Calculated properties

With AM05, we obtain for a tungsten atom occupying a niobium lattice site in VNbO4 (space group #109) (x_W = 25%) a density of states within about 0.4 eV of the Fermi energy of 0.439 states/eV per atom, a DOS spin polarization near EF of 73.73 %, a net spin magnetic moment per cell of 8.984 μ_B and a largest on-site spin moment of 1.869 μ_B.

Calculations on In4Ga2TeSe5 (space group #8) with r²SCAN+rVV10 yield a direction-averaged hole mass mh (harmonic mean) of 0.228 m_0.

Calculations on tetragonal AgNbO3 with MACE-MPA-0 (machine-learned potential) yield a formation enthalpy of -1.9 eV/atom.

Calculations on the (10-11) surface of Hf3Sb2S3 (space group P-62m) (10.0 Å film) with r²SCAN yield a computed energy gap of 0.0 eV.

With LDA (VWN), we obtain for β-Ta2N a density of states within about 0.4 eV of the Fermi energy of 0.365 states/eV per atom.

With GGA-PBE, we obtain for a phosphorus atom occupying a carbon lattice site (3-fold site) in MoSiC2 (space group #186) (x_P = 25%) a density of states within about 0.4 eV of the Fermi energy of 0.515 states/eV per atom.

Calculations on the (110) surface of Fe3Si (space group #225) (3.9 Å thin film) with GGA-PBEsol yield an electron work function of 4.9 eV.

With GGA-PBEsol, we obtain for Cu substituting for Pt in PtNiSi (space group F-43m) (1 in 8) a density of states within about 0.4 eV of the Fermi energy of 0.476 states/eV per atom.

Calculations on ordered W0.75Mo0.25SeTe0.75S0.25 (space group #6) with PBE+D3(BJ) yield a lattice constant a of 5.765 Å, a lattice parameter b of 3.345 Å, a lattice constant c of 13.17 Å, a crystal density of 9.010 g/cm^3, a mean NN distance of 2.550 Å and a β angle of the conventional unit cell of 90.33 degrees.

With PET-MAD-S 1.6 (machine-learned potential), we obtain for a niobium atom occupying a titanium lattice site in ZrTi2N3 (space group #139) (1/10 substitution) a substitution energy E_sub of 1.5 eV.

With PBE0@PBE, we obtain for ordered HgIn0.5Ga1.5Se4 (space group #5) a computed energy gap of 2.3 eV.

Calculations on MnReGe2 (space group #4) with GGA-PBEsol yield a density of states within about 0.2 eV of the Fermi energy of 0.583 states/eV per atom, a DOS spin polarization near EF of -40.64 % and a largest on-site spin moment of 1.825 μ_B.

Calculations on the (010) surface of ordered Bi2S1.5Te1.5 (space group #8) (8.4 Å thin film) with r²SCAN yield an ionization potential of 5.0 eV.

With GGA-PBE, we obtain for GaAl5AsP5 (space group #25) a Vickers hardness (empirical model) of 7.031 GPa, an aggregate compressional wave velocity VP of 7.071 km s⁻¹, a speed of sound (shear waves, polycrystal) of 4.061 km s⁻¹ and a θD from elastic constants of 484.5 K.

With r²SCAN, we obtain for a 2D form of ordered Al0.5Ga0.5N an EA of 2.3 eV.

With HSE06@PBE, we obtain for the (001) surface of rock-salt RbCl (13.4 Å thin film) an ionization potential of 7.0 eV.